{"formula": "orthorhombic Hg₂CdMgS₄", "sg": "Pmm2, orthorhombic", "xc": "PET-OMAD-S (machine-learned potential)", "remark": "without LO-TO splitting", "highest Γ-point phonon frequency [cm⁻¹]": 342}
{"formula": "hexagonal GaIn₂Mg₃Ba₃", "sg": "P6̄2m, hexagonal", "case": "+3% biaxial strain in the (11-20) plane", "xc": "HSE03", "remark": "doubtful", "ΔE vs. the undeformed cell [meV/atom]": 7.470}